Computed values

Calculations on the (010) surface plane of Zr$_{3}$GaO (space group Cmcm, No. 63) with DFT-r2SCAN yield a work function of 3.51 eV.
Calculations on the (101) surface plane of Zr$_{4}$CuP (space group P4/mcc, No. 124) with DFT-r2SCAN yield a work function of 3.43 eV.
With DFT-r2SCAN, we obtain for the (211) surface plane of cubic Nb$_{3}$Sn a work function of 3.97 eV.
With r2SCAN+rVV10, we obtain for the (0001) surface of Li5Sn2 (space group R-3m) a work function of 2.55 eV.
With r2SCAN+rVV10, we obtain for the (10-10) surface of HfTaFe4 (space group P-3m1) a work function of 4.23 eV.
Calculations on the (001) surface of YCuSb2 (space group P4/nmm) with DFT-PBEsol yield a work function of 4.66 eV.
With DFT-r2SCAN, we obtain for the (201) surface plane of TaMo$_{2}$Be$_{2}$ (space group P4/mbm, No. 127) a work function of 4.69 eV.
With DFT-r2SCAN, we obtain for the (114) surface plane of Mn$_{4}$Fe$_{3}$Al (space group Immm, No. 71) a work function of 4.53 eV.
With DFT-r2SCAN, we obtain for the (0001) surface plane of Ta$_{2}$Ni$_{3}$Ga (space group P6$_{3}$/mmc, No. 194) a work function of 4.28 eV.
With r2SCAN+rVV10, we obtain for the (31$\bar{1}$) surface plane of Tb$_{5}$S$_{7}$ (space group C2/m, No. 12) a work function of 2.95 eV.
Calculations on the (111) surface plane of YCu$_{2}$Sn$_{2}$ (space group P4/nmm, No. 129) with DFT-r2SCAN yield a work function of 4.12 eV.
Calculations on the (11$\bar{2}$6) surface plane of Pd$_{3}$C (space group R$\bar{3}$c, No. 167) with DFT-r2SCAN yield a work function of 4.73 eV.
Calculations on the (10$\bar{1}$) surface plane of Mn$_{2}$Pd$_{5}$Au$_{5}$ (space group C2/m, No. 12) with DFT-r2SCAN yield a work function of 4.66 eV.
Calculations on the (101) surface plane of MgNiGe (space group Pnma, No. 62) (treated as non-magnetic) with DFT-r2SCAN yield a work function of 3.66 eV.
With DFT-r2SCAN, we obtain for the (114) surface plane of TaCo$_{2}$B$_{2}$ (space group I4/mmm, No. 139) (treated as non-magnetic) a work function of 4.58 eV.
With DFT-PBEsol, we obtain for the (100) surface plane of MgPd$_{5}$Te (space group P4/mmm, No. 123) a work function of 4.60 eV.
With DFT-r2SCAN, we obtain for the (10-10) surface of PtPb (space group P63/mmc) a work function of 4.10 eV.
With DFT-r2SCAN, we obtain for the (11$\bar{2}$0) surface plane of Ag$_{3}$Al (space group P6$_{3}$/mmc, No. 194) a work function of 4.43 eV.
Calculations on the (110) surface of HfCu (space group P4/nmm) with r2SCAN+rVV10 yield a work function of 4.39 eV.
With DFT-r2SCAN, we obtain for the (110) surface of NbCuGe (space group P4/nmm) a work function of 4.41 eV.
With DFT-r2SCAN, we obtain for the (201) surface plane of ScNb$_{4}$C$_{4}$ (space group C2/m, No. 12) a work function of 3.46 eV.
Calculations on the (010) surface plane of HfTi$_{2}$N$_{3}$ (space group Immm, No. 71) with DFT-r2SCAN yield a work function of 2.53 eV.
Calculations on the (401) surface plane of Ba$_{2}$Al (space group C2/m, No. 12) with r2SCAN+rVV10 yield a work function of 2.27 eV.
Calculations on the (102) surface plane of CoNiGa$_{2}$ (space group P4/mmm, No. 123) with DFT-r2SCAN yield a work function of 4.71 eV.